Formula  Space group  Case  experiment  Theory  Remark  Work function Φ [eV]
(010) C5 Mo2 Si3 surface  Imm2, no. 44  22.9 Å film  -  MS1  -  5.00
ScCo4Sb2  P42/mnm  (100) surface, 10.9 Å film  -  BEEF-vdW  -  4.67
(11-20) Ba2 Ir1 Ni1 Zn6 surface  R-3m, no. 166  13.2 Å film  -  HISS  -  3.19
(100) Si1 Ta1 V1 surface  P4/nmm, no. 129  5.3 Å film  -  r2SCAN+SOC  -  4.48
(101) Rh2 Y1 Zn2 surface  P4/mbm, no. 127  11.2 Å film  -  DFT-PBEsol  -  3.49
Ge1 Rh1 Te3  -  neutral Rh vacancy in a sheet, 30-atom cell  -  vdW-DF-C09  doubtful: a missing or small moment may come from starting with too little spin, or none  4.91
(010) Pd3 Pt4 surface  Immm, no. 71  9.8 Å film  -  hybrid DFT (HSE06)  -  5.55
(110) pyrite-type RhO2 surface  -  5.1 Å film  -  mBEEF  -  6.01
(110) Pd4 Sc5 Zn1 surface  P4/mmm, no. 123  4.6 Å film  -  r2SCAN+rVV10  -  3.57
(110) Ba1 Sr2 Zn1 surface  P4/mmm, no. 123  11.2 Å film  -  SOGGA  -  2.51
(010) Mo1 N4 W3 surface  Pmn21, no. 31  11.4 Å film  -  HISS  -  4.38
W  Pm-3n  (110) surface, 8.0 Å film  W (Im-3m): work function 5 eV (single crystal, (110) face, thermionic emission)  hybrid DFT (HSE06)  -  4.54